First-principles data

## yttrium palladium germanide (YPd6Ge) [P4/mmm]
r²SCAN results
ratio of absorption cross-section to particle volume for a small sphere suspended in water at wavelengths of 400 to 700 nm: 12 μm²/μm³
ratio of absorption cross-section to particle volume for a small sphere suspended in water at wavelengths of 700 to 1350 nm: 3.7 μm²/μm³

## ThAu2Hg [Fm-3m]
r²SCAN results
ratio of absorption cross-section to particle volume for a small sphere suspended in water at wavelengths of 400 to 700 nm: 26 μm²/μm³
ratio of absorption cross-section to particle volume for a small sphere suspended in water at wavelengths of 700 to 1350 nm: 3.5 μm²/μm³

## antiperovskite Ho3InN
r²SCAN results
ratio of absorption cross-section to particle volume for a small sphere suspended in water at wavelengths of 400 to 700 nm: 14 μm²/μm³
ratio of absorption cross-section to particle volume for a small sphere suspended in water at wavelengths of 700 to 1350 nm: 1.7 μm²/μm³

## bismuth indium selenide (BiInSe2) [R-3m]
r2SCAN+rVV10 results
ratio of absorption cross-section to particle volume for a small sphere suspended in water at wavelengths of 400 to 700 nm: 12 μm²/μm³
ratio of absorption cross-section to particle volume for a small sphere suspended in water at wavelengths of 700 to 1350 nm: 2.1 μm²/μm³

## ytterbium gold indium germanide (Yb3AuIn3Ge2) [P-62m]
r²SCAN results
ratio of absorption cross-section to particle volume for a small sphere suspended in water at wavelengths of 400 to 700 nm: 12 μm²/μm³
ratio of absorption cross-section to particle volume for a small sphere suspended in water at wavelengths of 700 to 1350 nm: 3.6 μm²/μm³

## PdSb2 [Pa-3]
r²SCAN results
ratio of absorption cross-section to particle volume for a small sphere suspended in water at wavelengths of 400 to 700 nm: 9.4 μm²/μm³
ratio of absorption cross-section to particle volume for a small sphere suspended in water at wavelengths of 700 to 1350 nm: 2.7 μm²/μm³

## intermetallic Y2Rh4Ga5 [Fmmm]
r²SCAN results
ratio of absorption cross-section to particle volume for a small sphere suspended in water at wavelengths of 400 to 700 nm: 17 μm²/μm³
ratio of absorption cross-section to particle volume for a small sphere suspended in water at wavelengths of 700 to 1350 nm: 6.0 μm²/μm³

## intermetallic La2AuIn8 [P4/mmm]
r²SCAN results
ratio of absorption cross-section to particle volume for a small sphere suspended in water at wavelengths of 400 to 700 nm: 16 μm²/μm³
ratio of absorption cross-section to particle volume for a small sphere suspended in water at wavelengths of 700 to 1350 nm: 3.6 μm²/μm³